DFT results

We ran r2SCAN+rVV10 on SiCl4 adsorbed on hydroxylated monoclinic HfO2(-111), with 2.3 terminal OH, 2.3 bridging OH and 2.3 H2O per nm² (coverage 0.76 per nm², intact) (remark: at best metastable, as a reacted form is lower in r2SCAN+rVV10; a bond of the surface opens) and found that its net charge of the adsorbed species by Bader partitioning is 0.04 e and its change in vacuum level on adsorption is 0.95 eV. We ran rev-vdW-DF2 on adsorbed H atom on O-precovered Mo(110), O precoverage 8.0 × 10¹⁴ cm⁻² (1.12 nm² cell) and found that its net charge of the adsorbed species by Bader analysis is -0.42 e, its adsorbate-induced work function change is 0.04 eV and its largest harmonic frequency of the adsorbed species is 1231 1/cm. We ran r2SCAN+rVV10 on aniline adsorbed on GaN(0001), with NH2 on three in four of the top Ga atoms and NH3 on the rest (coverage 0.95 per nm², intact) (remark: the slab has an unscreened polarization field) and found that its net charge of the adsorbed species by Bader partitioning is 0.01 e and its change in vacuum level on adsorption is 0.29 eV. When SiH2Cl2 on TiN(111) terminated by a complete O layer in the following N positions, with H on one third of the O (coverage 1.08 per nm², intact) is calculated with r2SCAN+rVV10 (remark: an idealized termination), the net charge of the adsorbed species by Bader partitioning is 0.01 e and the work function shift upon adsorption is 0.02 eV. When BI2(ads) on Cu(111) is calculated with rev-vdW-DF2 (remark: some starts fell apart, so it may be short-lived), the net charge of the adsorbed species by Bader analysis is -0.24 e, the work function shift on adsorption at 1 adsorbate per 0.9 nm² is -0.35 eV and the largest harmonic frequency of the adsorbed species is 530 1/cm. We ran r2SCAN+rVV10 on WCl5 adsorbed on bare MgO(100) (coverage 0.71 per nm², intact) (remark: a bond of the surface opens) and found that its net charge of the adsorbed species by Bader partitioning is -0.58 e, its change in vacuum level on adsorption is 1.32 eV and its absolute Hirshfeld spin moment of the adsorbate is 1.02 μ_B. We ran rev-vdW-DF2 on SiCH3 adsorbed on Al-terminated θ-CuAl2(001) and found that its net charge of the adsorbed species by Bader analysis is -1.36 e, its work function shift on adsorption at 1 adsorbate per 1.46 nm² is -0.06 eV and its largest harmonic frequency of the adsorbed species is 3025 1/cm. When OSiO on tetragonal WSi2(112) with Si termination is calculated with rev-vdW-DF2 (remark: the surface itself rearranges), the net charge of the adsorbed species by Bader analysis is -1.38 e, the work function shift on adsorption at 1 adsorbate per 1.24 nm² is 0.20 eV and the largest harmonic frequency of the adsorbed species is 890 1/cm.